Simulation summary

DFT-r2SCAN gives the (001) facet of NiCu16ZnGe6 [Pm, No. 6] (remark: on the NiCu2Ge3 side of (001), next to Cu, Ni and Zn) a r²SCAN co-adsorption energy of adjacent H2 fragments of -0.44 eV.
DFT-r2SCAN gives the (103) facet of Na3Sr2TaO6 [Fddd, No. 70] (remark: on (103), nearest to O and Sr) a r²SCAN co-adsorption energy of adjacent H2 fragments of -0.56 eV.
DFT-r2SCAN predicts that the (10-11) facet of HoGa2 [P6/mmm, No. 191] (remark: on (10−11), next to Ga and Ho) has a r²SCAN co-adsorption energy of adjacent H2 fragments of -0.45 eV.
DFT-r2SCAN gives the (010) facet of Y3IrO [Cmcm, No. 63] (remark: on (010), next to Ir and Y) a r²SCAN co-adsorption energy of adjacent H2 fragments of -1.23 eV.
DFT-r2SCAN predicts that the (110) surface of NiBe3 [Fm-3m] (remark: on (110), next to Ni) has a r²SCAN co-adsorption energy of adjacent H2 fragments of -0.96 eV.
DFT-r2SCAN gives the (221) facet of Ti4PdZnGa10 [P4/mmm, No. 123] (remark: on (221), next to Ga, Ti and Zn) a r²SCAN co-adsorption energy of adjacent H2 fragments of -0.42 eV.
DFT-r2SCAN gives the (0001) facet of Sr3Si2C12 [P-6m2, No. 187] (remark: on the Sr side of (0001), next to Sr) a r²SCAN co-adsorption energy of adjacent H2 fragments of -1.66 eV.
DFT-r2SCAN gives the (0001) facet of In2Al5N4 [P3m1, No. 156] (remark: on the Al side of (0001), nearest to Al) a r²SCAN co-adsorption energy of adjacent H2 fragments of 0.35 eV.
DFT-r2SCAN predicts that the (001) surface of RbRa27In24OSe19 [Cm] (remark: on the Ra2Se side of (001), next to O and Ra) has a r²SCAN co-adsorption energy of adjacent H2 fragments of -0.34 eV.
DFT-r2SCAN predicts that the (110) facet of Ga8BiAs7 [F-43m, No. 216] (remark: on the GaAs side of (110), next to As and Ga) has a r²SCAN co-adsorption energy of adjacent H2 fragments of 0.29 eV.
DFT-r2SCAN gives the (0001) facet of Pd6Ge2Te [P-62m, No. 189] (remark: on the Pd3Te2 side of (0001), next to Pd) a r²SCAN co-adsorption energy of adjacent H2 fragments of -0.41 eV and a r2SCAN transition-state energy for H2 dissociation of -0.07 eV.
DFT-r2SCAN gives the (001) surface of CoNi3Ge4 [Pm] (remark: on the second side of (001), next to Co, Ge and Ni) a r²SCAN co-adsorption energy of adjacent H2 fragments of -0.09 eV.
DFT-r2SCAN gives the (001) facet of NaZr2Ta4Bi2 [I4/mmm, No. 139] (remark: on (001), next to Ta and Zr) a r²SCAN co-adsorption energy of adjacent H2 fragments of -0.03 eV.
DFT-r2SCAN predicts that the (0001) surface of Al5Cr2V5O18 [P-3] (remark: on (0001), next to Cr and O) has a r²SCAN co-adsorption energy of adjacent H2 fragments of 0.07 eV.
DFT-r2SCAN gives the (110) surface of Ni3Ga3Al [Ia-3d] (remark: on the Ni3Ga2Al2 side of (110), next to Al and Ni) a r²SCAN co-adsorption energy of adjacent H2 fragments of -0.74 eV.
DFT-r2SCAN gives the (10-11) facet of InRh12Sb10Se13 [P3, No. 143] (remark: on the SbSe5 side of (10−11), next to Rh) a r²SCAN co-adsorption energy of adjacent H2 fragments of -0.74 eV.